Simulation summary

Formula, Space group, System, Functional, Remark, Result, expt.
ordered Cd0.5Hg0.5Te, R3m, -, Stillinger-Weber (force field), without LO-TO splitting, top optical phonon 198 cm-1, -
In3Ag12Au, Pmmm, -0.8% strain applied along the [010] axis, PET-OMAD-S (machine-learned potential), -, volume 17 Å³/atom, -
TaHfGe2, P4/mmm, -, rev-vdW-DF2, without LO-TO splitting, top optical phonon 249 cm-1, -
ZrHfSi3, Cc, -, r2SCAN, -, shortest distance from Si to its first shell of neighbours 2.463 Å; longest distance from Si to its first shell of neighbours 3.017 Å, -
NbP, P63/mmc, started as wurtzite, PET-OMat-S (machine-learned potential), -, energy of formation -0.6 eV/atom, -
NbVO4, Cmmm, -, PBEsol, -, volume 11 Å³/atom, -
ReSnSe4, P2/m, P = 1.5 GPa, PBEsol, -, density of states within about 0.2 eV of the Fermi level 0.625 states/eV per atom; largest spin moment on one atom 0.000 μB, -
Ni2CoMn, Pmm2, -4.5% (001) biaxial strain, PBEsol, doubtful, energy relative to the unstrained cell 45.33 meV/atom, -
rock-salt GeS, Fm-3m, -, r2SCAN, doubtful: it includes the strain energy of another functional's geometry, energy of formation -0.2 eV/atom, "GeS (orthorhombic, Pnma): formation enthalpy = -69 kJ/mol"
Ni2CoFe, R3m, -, MACE-MPA-0 (machine-learned potential), -, energy of formation 0.1 eV/atom, -
diamond cubic elemental silicon, Fd-3m, P = 3 GPa, CHGNet 0.3.0 (machine-learned potential), -, shear modulus (Hill average) 55.19 GPa; Young's modulus (Hill average) 144.3 GPa; elastic constant C11 183.5 GPa; elastic constant C12 95.56 GPa; elastic constant C44 64.27 GPa; Poisson's ratio (Hill average) 0.307, "Si (Fd-3m) at ambient pressure: shear modulus = 64.1 GPa, Young's modulus = 160 GPa (298 K), C44 = 80.36 GPa, Poisson's ratio = 0.23 (polycrystal); Si (cubic, Fd-3m) at ambient pressure: C12 = 64 GPa (single crystal, 298 K); Si (diamond cubic, Fd-3m): C11 = 165.8 GPa (single crystal, 298 K, p-type, 410 ohm cm)"
NiIrMn6N2, P4/mmm, -, PBE, -, lowest optical phonon at the zone centre (negative if imaginary) -87.44 cm⁻¹, -